TiTa4 (C2/m) was studied in r2SCAN, from the Fermi surface, where its average plasma frequency equals 6.08 eV.